Computed values

low-density amorphous SiO$_2$, reaction Si-O + HCl → Si-Cl + H-O of one molecule with one Si-O bond, for one 1.62 Å Si–O bond chosen for its low-energy transition state, attacked Si coordinated by 4 O, leaving O by 2 Si, Si–O–Si angle 129°
functional: r2SCAN+rVV10
remark: the glass is a bond-switching model; the attacked bond doesn't fully break
zero-point correction to the transition-state energy (relative to the free gas and the empty glass): 0.00 eV
zero-point correction to the reaction energy (from the free gas and the empty glass): 0.13 eV

gas-phase protolysis Pt(acac)2 + (CH3)3CNH2 → Pt((CH3)3CNH)(acac) + Hacac, Hacac: acetylacetone (enol), acac: acetylacetonate
functional: transition-state theory with Eckart tunneling on ωB97M-V//ωB97X-D3(BJ)
remark: this method missed its lab check on rates
log10 of the reaction probability per collision (100 °C, high-pressure limit): -19.3
log10 of the reaction probability per collision (200 °C, high-pressure limit): -15.4
log10 of the reaction probability per collision (300 °C, high-pressure limit): -13.6
log10 of the reaction probability per collision (400 °C, high-pressure limit): -12.5

protolytic elimination of HF from WO(CH$_3$O)F$_3$ + CH$_3$OH to form WO(CH$_3$O)$_2$F$_2$ in the gas phase
functional: transition-state theory with Eckart tunneling on ωB97M-V//ωB97X-D3(BJ)
remark: this method missed its lab check on rates; overstated, as the saddle lies below the reactants
log10 of the reaction probability per collision (100 °C, high-pressure limit): -4.9
log10 of the reaction probability per collision (200 °C, high-pressure limit): -5.1
log10 of the reaction probability per collision (300 °C, high-pressure limit): -5.2
log10 of the reaction probability per collision (400 °C, high-pressure limit): -5.3

a-SiOCN (11 at.% H, Si$_{40}$O$_{40}$N$_{18}$C$_{10}$H$_{14}$ supercell), one Ne atom, at one cell's bottleneck, in a ring of 8 Si, 2 C, 1 N and 5 O atoms, centred 2.07 Å from the nearest atom of the undisturbed glass, closest contact Ne to H 2.28 Å
functional: r2SCAN on r2SCAN+rVV10 geometries
remark: not checked against measurements; the glass is a bond-switching model
barrier to permeation (highest point of the easiest path through the glass, relative to the free gas): 0.46 eV
barrier to diffusion (highest point of the easiest path through the glass, relative to the lowest site): 0.52 eV

orthorhombic titanium disilicide in Cmcm, orthorhombic, interstitial Co (Co$_{\mathrm{i}}$)
functional: optB86b-vdW on r2SCAN geometries
remark: not checked against measurements
solution energy (against bulk Co): -0.35 eV

cubic AlOs in Pm-3m, cubic, Ca impurity, rich limits from the elemental reference phases or the onset of spontaneous vacancy formation, neglecting secondary compound phases
functional: optB86b-vdW on r2SCAN geometries
remark: the same calculation in r2SCAN missed its lab check; this route is in doubt
equilibrium activation energy of diffusion by Os vacancies, from its most stable site (Os-rich): 3.78 eV
equilibrium activation energy of diffusion by Al vacancies, from its most stable site (Os-rich): 6.24 eV
equilibrium activation energy of diffusion by Os vacancies, from its most stable site (Al-rich): 3.04 eV
equilibrium activation energy of diffusion by Al vacancies, from its most stable site (Al-rich): 8.45 eV

cubic indium oxide, Cd-for-In substitution (Cd$_{\mathrm{In}}$), In(C2) site, q = -1, without phonon-carrier scattering, n$_{def}$ = 1e20 cm⁻³
functional: r2SCAN + T-matrix and Boltzmann transport
remark: this method missed its lab check on dopants that give free carriers
mean phonon-defect scattering rate from the mass change alone (0.5 THz): 6.9e-06 ns⁻¹
mean phonon-defect scattering rate from the mass change alone (1 THz): 0.00011 ns⁻¹
mean phonon-defect scattering rate from the mass change alone (1.5 THz): 0.00061 ns⁻¹
mean phonon-defect scattering rate from the mass change alone (2 THz): 0.0022 ns⁻¹
mean phonon-defect scattering rate from the mass change alone (3 THz): 0.017 ns⁻¹
mean phonon-defect scattering rate from the mass change alone (4 THz): 0.054 ns⁻¹

clean (0001)-oriented ruthenium surface, one impact of a neutral 5 eV H atom, incidence along the surface normal, lateral distance 0.77 Å to an Ru atom at the top and 1.30 Å to an Ru atom 2.0 Å below the top, slab temperature 0 K
functional: r2SCAN molecular dynamics
remark: the error in the total energy is over a tenth of the energy lost; one trajectory, not a mean; leaves out the loss to the electrons, which may be larger
kinetic energy of the atoms that stay (at the run's end, after 93 fs): 0.06 eV
gain in potential energy (at the run's end, after 93 fs): 0.06 eV
energy carried off by the damping that stands for the surrounding solid (at the run's end, after 93 fs): 0.00 eV

bare Ta(110), C atom (bonded to 2 O and C, and to Ta of the surface) of intact adsorbed acetic acid, coverage 0.81 per nm²
functional: RPBE ΔSCF on r2SCAN+rVV10 geometries
remark: at best metastable, as a reacted form is lower
core-level C 1s binding energy (from the Fermi level, calibrated to one measured line): 287.05 eV

the reaction Ti(CH3)Cl3(g) + 7/2 [AlH(CH3)2]2(g) → TiAl(s) + 3 Al(CH3)3(g) + 3 Al(CH3)2Cl(g) + 7/2 H2(g)
functional: rev-vdW-DF2
remark: this method missed its lab check, putting depositions too far uphill
electronic reaction energy: 1.44 eV
reaction free energy with each gas at 1 bar (200 °C): -2.25 eV
reaction free energy with each gas at 1 bar (300 °C): -2.96 eV
reaction free energy with each gas at 1 bar (400 °C): -3.67 eV

amorphous Y2O3, one He atom, at one cell's bottleneck, in a ring of 3 Y and 3 O atoms, centred 1.68 Å from the nearest atom of the undisturbed glass, closest contact He to O 2.08 Å
functional: transition-state theory on r2SCAN+rVV10
remark: not checked against measurements; a learned potential made the glass; bonds of the glass change; uncertain by an order of magnitude or more; a real film may be far more permeable
log10 of the permeability in mol/(m s Pa) (that cell's, dilute gas, 25 °C): -38.6
log10 of the permeability in mol/(m s Pa) (that cell's, dilute gas, 200 °C): -29.4
log10 of the permeability in mol/(m s Pa) (that cell's, dilute gas, 400 °C): -24.7

corundum-type gallium oxide, Cl-for-O substitution (Cl$_{\mathrm{O}}$), direction-averaged, defect charge +1, carrier-phonon scattering not included
functional: r2SCAN + T-matrix and Boltzmann transport
remark: this method missed its lab check on dopants that give free carriers; the defect's scattering is probably a little low
threshold defect concentration (lowering the lattice thermal conductivity at 300 K by 10%): 1.1e+20 cm⁻³